DFT results

According to TASK, C substituting for O near the a-SiO2/a-InGaZnO4 interface (6.4 Å into the a-InGaZnO4 from interface 2) (remark: one site in one model; includes a wider rearrangement of the stack; an unsure charge correction; its depth differs with its charge; the same calculation in HSE06 missed its lab check) has a thermodynamic charge-state transition energy (+6/+4) measured from the valence band top of amorphous InGaZnO4 of 1.38 eV.
According to r2SCAN, interstitial O near the a-Al2O3/a-InGaZnO4 interface (4.1 Å into the amorphous InGaZnO4 from interface 2, bonded to 1 Ga + 1 O + 1 Zn at charge 0, bonded to 1 Al + 2 In + 1 Zn at charge -2) (remark: one site in one model; a metastable level in HSE06; includes a wider rearrangement of the stack; not converged with the cell's size; its depth differs with its charge; the same calculation in HSE06 missed its lab check) has a thermodynamic charge-state transition energy (-1/-2) measured from the valence band top of amorphous InGaZnO4 of 0.35 eV.